First-principles data

r²SCAN+rVV10 run on C13H11Br2NO (#2) finished: E above hull = 209 meV per atom, atomisation energy per atom = 4.99 eV/atom, density ρ = 1.98 g/cm^3
GW (G0W0 from r²SCAN) run on In7AlAs8 (F-43m) finished: calculated band gap = 0.69 eV
DFT-r2SCAN run on Au2CuSi (#44) finished: average volume per atom = 16.6 Å^3/atom
DFT-r2SCAN run on Mg3TaPt12 (#123) finished: Ta 5d contribution to N(E_F) in states per eV per Ta atom = 0.29, Pt 5d contribution to N(E_F) in states per eV per Pt atom = 0.78
DFT-r2SCAN run on FeAgZn2 (P4/mmm) finished: average Fe Bader charge = 0.11 e, average Ag Bader charge = -0.21 e, average Zn Bader charge = 0.05 e
r²SCAN+U run on MnTi2SbO8 (#65) finished: b-axis hole mass m_h,b = 3.6 m_e, effective mass of holes in the c direction = 4.8 m_e, hole mass along the a-axis = 17 m_e
DFT-r2SCAN run on LaAu2Sn2 (P4/nmm) finished: ρλ product along the least favorable axis = 30.1 ×10⁻¹⁶ Ω m²
DFT-r2SCAN run on PrMoO4Cl (#14) finished: formation energy = -2.72 eV/atom
r²SCAN+U run on iron(III) phosphate (#33) finished: energy separation to the next valence band of the same spin = 0.00 eV
DFT-r2SCAN run on Mg2RhZn (#63) finished: ρλ product along the least favorable axis = 25.7 ×10⁻¹⁶ Ω m²
DFT-r2SCAN run on FePd4Zn3 (#123) finished: shortest Pd–Zn bond length = 2.64 Å, shortest Fe–Pd bond length = 2.66 Å
DFT-r2SCAN run on Fe3Al8 (#15) finished: largest spin magnetic moment in an atom-centered sphere = 1.18 Bohr magnetons
DFT-r2SCAN run on TiCo4Ir (#216) finished: imaginary dielectric function ε_2 (interband only) at 0.5 eV = 135, imaginary dielectric function ε_2 (interband only) at 0.75 eV = 88, imaginary dielectric function ε_2 (interband only) at 1 eV = 70, imaginary dielectric function ε_2 (interband only) at 1.25 eV = 39, imaginary dielectric function ε_2 (interband only) at 1.5 eV = 45, imaginary dielectric function ε_2 (interband only) at 2 eV = 27
DFT-r2SCAN run on Ca(HSeO3)2·H2O (P-1) finished: elastic constant C11 = 61.9 GPa, elastic constant C12 = 12.7 GPa, elastic constant C13 = 10.2 GPa, elastic constant C22 = 82.3 GPa, elastic constant C23 = 19.3 GPa, elastic constant C33 = 71.3 GPa
DFT-r2SCAN run on ScRh3In2 (#65) finished: average Sc Bader charge = 1.60 e, average Rh Bader charge = -0.91 e, average In Bader charge = 0.56 e
r²SCAN+rVV10 run on stannous bromide (#62), Mössbauer hyperfine parameters of 119Sn finished: δ_IS (Sn, rel. to CaSnO3 or SnO2) = 3.96 mm/s, quadrupolar splitting for Sn = 0.57 mm/s, main component V_zz of the EFG tensor at Sn = -6.71 ×10²¹ V/m², tin electric field gradient (EFG) asymmetry parameter = 0.34